Calculated properties

1. amorphous Ga-Zn oxide (Ga:Zn = 1:2), Ga atom (bonded to 4 O; 3.99 Å from the defect) at interstitial H (charge +1; as a hydroxyl; nearest metals Zn at 2.2 Å, Ga at 2.5 Å, Zn at 2.5 Å, Zn at 2.9 Å and Ga at 3.0 Å): LAK on r²SCAN geometries (remark: such values missed their lab check; a learned potential made the glass) quadrupole coupling C_Q of ⁷¹Ga -12.9 MHz
2. amorphous In-Ga-O with In:Ga = 1:2, Ga atom (bonded to 4 O; 3.92 Å from the defect) at an O vacancy holding one H (charge +1; as H on metal; the missing O was bonded to 1 In and 2 Ga; nearest metals Ga at 1.7 Å, In at 2.2 Å, Ga at 2.4 Å, In at 3.2 Å and Ga at 3.6 Å): HSE06 on r²SCAN geometries (remark: such values missed their lab check; a learned potential made the glass) quadrupole coupling C_Q of ⁷¹Ga 19.0 MHz
3. amorphous Ga-Zn-O with Ga:Zn = 2:1, Ga atom (bonded to 4 O; 3.33 Å from the defect) at an O vacancy holding two H (charge 0; as two H on metals; the missing O was bonded to 3 Ga; nearest metals Ga at 1.8 Å, Ga at 2.1 Å, Ga at 2.2 Å, Zn at 3.4 Å and Ga at 3.5 Å): LAK on r²SCAN geometries (remark: such values missed their lab check; a learned potential made the glass) quadrupole coupling C_Q of ⁷¹Ga 17.5 MHz
4. a-InGaZnO (In:Ga:Zn = 1:2:1), Ga atom (bonded to 6 O; to 4 O without the defect; 3.70 Å from the defect) at interstitial H (charge -1; as H on metal; nearest metals Ga at 1.6 Å, Zn at 2.2 Å, Zn at 2.6 Å, Ga at 3.1 Å and Ga at 3.2 Å): LAK on r²SCAN geometries (remark: such values missed their lab check; a learned potential made the glass; usually not the lowest form at this charge; includes a lasting rearrangement of the glass) quadrupole coupling C_Q of ⁷¹Ga -30.0 MHz
5. amorphous In-Ga-O with In:Ga = 1:5, Ga atom (with a share of the trapped electrons; neighbours O at 1.92, 1.95 and 1.96 Å; H at 2.03 Å; nearest metal Ga at 2.38 Å; 1.36 Å from the defect) at an O vacancy holding one H (charge -1; as H on metal; the missing O was bonded to 3 Ga; nearest metals Ga at 1.4 Å, Ga at 1.9 Å, Ga at 2.0 Å, Ga at 3.2 Å and Ga at 3.5 Å): LAK on r²SCAN geometries (remark: such values missed their lab check; a learned potential made the glass; metals trap two of the electrons, and in HSE06 such forms are almost never as stable as charge +1) quadrupole coupling C_Q of ⁷¹Ga -26.4 MHz, field-gradient asymmetry η 0.23
6. amorphous In-Ga-O with In:Ga = 1:1, Ga atom (bonded to 4 O; 3.71 Å from the defect) at an O vacancy holding two H (charge +2; as one H on metal and a hydroxyl; the missing O was bonded to 2 In and 1 Ga; nearest metals Ga at 1.8 Å, In at 2.3 Å, In at 2.9 Å, In at 3.7 Å and Ga at 3.7 Å): HSE06 on r²SCAN geometries (remark: such values missed their lab check; a learned potential made the glass; the sign means little, as η is near 1) quadrupole coupling C_Q of ⁷¹Ga 18.8 MHz
7. Ga2O3 in the amorphous state, Ga atom (bonded to 5 O at 1.82 to 2.28 Å), quenched sample no. 6, free of defects: DFT-r2SCAN (remark: such values missed their lab check; a learned potential made the glass) quadrupole coupling C_Q of ⁷¹Ga 19.2 MHz, field-gradient asymmetry η 0.58
8. a-InGaZnO (In:Ga:Zn = 2:1:1), Ga atom (bonded to 4 O; 3.23 Å from the defect) at interstitial H (charge +1; as a hydroxyl; nearest metals Zn at 2.5 Å, In at 2.5 Å, Ga at 2.7 Å, In at 2.7 Å and In at 2.9 Å): HSE06 on r²SCAN geometries (remark: such values missed their lab check; a learned potential made the glass; includes a lasting rearrangement of the glass) quadrupole coupling C_Q of ⁷¹Ga 19.5 MHz
9. amorphous Ga-Zn-O with Ga:Zn = 5:1, Ga atom (bonded to 4 O; 3.55 Å from the defect) at an O vacancy holding one H (charge -1; as H on metal; the missing O was bonded to 3 Ga; nearest metals Ga at 1.6 Å, Ga at 1.7 Å, Ga at 2.1 Å, Ga at 3.2 Å and Ga at 3.6 Å): DFT-r2SCAN (remark: such values missed their lab check; a learned potential made the glass; metals trap two of the electrons) quadrupole coupling C_Q of ⁷¹Ga 17.4 MHz, field-gradient asymmetry η 0.84
10. a-InGaZnO (In:Ga:Zn = 2:3:1), Ga atom (with a share of the trapped electrons; neighbours O at 1.86, 1.88 and 1.89 Å; nearest metal Zn at 2.45 Å; 1.65 Å from the defect) at an O vacancy (charge 0; the missing O was bonded to 2 In, 1 Ga and 1 Zn; nearest metals Zn at 1.6 Å, Ga at 1.7 Å, In at 2.4 Å, In at 2.6 Å and In at 3.5 Å): LAK on r²SCAN geometries (remark: such values missed their lab check; a learned potential made the glass; the sign means little, as η is near 1) quadrupole coupling C_Q of ⁷¹Ga -7.2 MHz, field-gradient asymmetry η 0.81
11. a-InGaZnO (In:Ga:Zn = 1:4:1), Ga atom (bonded to 5 O and 1 H; to 6 O without the defect; 1.93 Å from the defect) at an O vacancy holding one H (charge -1; as H on metal; the missing O was bonded to 1 In and 3 Ga; nearest metals Ga at 1.8 Å, Ga at 2.0 Å, In at 2.5 Å, Ga at 2.5 Å and Ga at 3.1 Å): HSE06 on r²SCAN geometries (remark: such values missed their lab check; a learned potential made the glass; metals trap two of the electrons, and in HSE06 such forms are almost never as stable as charge +1) quadrupole coupling C_Q of ⁷¹Ga -9.7 MHz
12. amorphous In-Ga-O with In:Ga = 3:1, Ga atom (bonded to 4 O; 3.98 Å from the defect) at an O vacancy holding one H (charge +1; as H on metal; the missing O was bonded to 4 In; nearest metals In at 2.0 Å, In at 2.2 Å, In at 2.4 Å, In at 2.6 Å and In at 3.3 Å): HSE06 on r²SCAN geometries (remark: such values missed their lab check; a learned potential made the glass; the sign means little, as η is near 1) quadrupole coupling C_Q of ⁷¹Ga -12.2 MHz
13. amorphous Ga-Zn-O with Ga:Zn = 1:1, Ga atom (bonded to 4 O; 3.27 Å from the defect) at interstitial H (charge +1; as a hydroxyl; nearest metals Zn at 2.4 Å, Zn at 2.4 Å, Zn at 2.4 Å, Zn at 2.7 Å and Ga at 2.7 Å): LAK on r²SCAN geometries (remark: such values missed their lab check; a learned potential made the glass) quadrupole coupling C_Q of ⁷¹Ga 15.3 MHz
14. amorphous In-Ga-Zn oxide (In:Ga:Zn = 3:2:1), Ga atom (bonded to 4 O at 1.82 to 1.88 Å), defect-free, quenched sample 8: DFT-r2SCAN (remark: such values missed their lab check; a learned potential made the glass; the sign means little, as η is near 1) quadrupole coupling C_Q of ⁷¹Ga 14.8 MHz, field-gradient asymmetry η 0.93
15. InGaZnO4 in the amorphous state, Ga atom (bonded to 4 O; 3.87 Å from the defect) at an O vacancy with one H 2.1 Å away (charge -1; as H on metal; the missing O was bonded to 1 Ga and 2 Zn; the metals nearest to the vacant site are Zn at 1.4 Å, Ga at 1.6 Å, Zn at 2.8 Å, Zn at 3.4 Å and Zn at 3.6 Å): DFT-r2SCAN (remark: such values missed their lab check; a learned potential made the glass; metals trap two of the electrons, and in HSE06 such forms are almost never as stable as charge +1) quadrupole coupling C_Q of ⁷¹Ga -12.3 MHz, field-gradient asymmetry η 0.78
16. a-InGaZnO (In:Ga:Zn = 1:3:2), Ga atom (bonded to 5 O; 3.68 Å from the defect) at an O vacancy with one H 3.9 Å away (charge -1; as H on metal; the missing O was bonded to 1 Ga and 3 Zn; the metals nearest to the vacant site are Ga at 1.6 Å, Zn at 1.6 Å, Ga at 2.0 Å, Ga at 3.2 Å and Ga at 3.3 Å): LAK on r²SCAN geometries (remark: such values missed their lab check; a learned potential made the glass; it may ionize in a larger cell; metals trap two of the electrons, and in HSE06 such forms are almost never as stable as charge +1) quadrupole coupling C_Q of ⁷¹Ga 35.8 MHz
17. a-InGaZnO (In:Ga:Zn = 1:3:6), Ga atom (bonded to 4 O at 1.81 to 1.91 Å), quenched sample no. 5, free of defects: HSE06 on r²SCAN geometries (remark: such values missed their lab check; a learned potential made the glass; the sign means little, as η is near 1) quadrupole coupling C_Q of ⁷¹Ga 18.6 MHz
18. a-InGaZnO (In:Ga:Zn = 3:1:1), Ga atom (bonded to 4 O; 3.73 Å from the defect) at an O vacancy (charge +2; the missing O was bonded to 2 In and 2 Zn; nearest metals Zn at 2.2 Å, In at 2.5 Å, Zn at 2.6 Å, In at 2.7 Å and Zn at 3.6 Å): LAK on r²SCAN geometries (remark: such values missed their lab check; a learned potential made the glass) quadrupole coupling C_Q of ⁷¹Ga 11.6 MHz
19. amorphous Ga-Zn-O with Ga:Zn = 1:5, Ga atom (bonded to 4 O at 1.83 to 1.88 Å), quenched sample no. 5, free of defects: HSE06 on r²SCAN geometries (remark: such values missed their lab check; a learned potential made the glass; the sign means little, as η is near 1) quadrupole coupling C_Q of ⁷¹Ga -8.4 MHz
20. amorphous In-Ga oxide (In:Ga = 2:1), Ga atom (bonded to 5 O; 2.41 Å from the defect) at interstitial H (charge +1; as a hydroxyl; nearest metals Ga at 2.4 Å, Ga at 2.4 Å, Ga at 2.4 Å, In at 2.8 Å and In at 2.9 Å): DFT-r2SCAN (remark: such values missed their lab check; a learned potential made the glass; the sign means little, as η is near 1) quadrupole coupling C_Q of ⁷¹Ga 11.1 MHz, field-gradient asymmetry η 0.99
21. a-InGaZnO (In:Ga:Zn = 4:2:3), Ga atom (bonded to 4 O and 1 H; to 4 O without the defect; 1.76 Å from the defect) at an O vacancy with one H 3.7 Å away (charge -1; as H on metal; the missing O was bonded to 1 In, 1 Ga and 2 Zn; the metals nearest to the vacant site are Zn at 1.6 Å, In at 2.0 Å, In at 2.2 Å, Zn at 2.3 Å and Ga at 3.0 Å): HSE06 on r²SCAN geometries (remark: such values missed their lab check; a learned potential made the glass; it may ionize in a larger cell; metals trap two of the electrons, and in HSE06 such forms are almost never as stable as charge +1) quadrupole coupling C_Q of ⁷¹Ga 10.0 MHz